First-principles data

defect chalcopyrite mercury selenogallate, +1% uniaxial strain along [001] | PET-OMat-S (machine-learned potential) | energy relative to the unstrained cell 0.245 meV/atom | uniaxial stress, positive in tension 0.292 GPa
MoMn2Al5 in No. 139 | r2SCAN meta-GGA (remark: doubtful) | formation energy -0.3 eV per atom
HgMnBr6 in No. 12 | LAK | largest spin moment on one atom 3.352 μB
V2Re2STe7 in No. 156 | r2SCAN meta-GGA (remark: doubtful: it includes the strain energy of another functional's geometry) | formation energy -0.2 eV per atom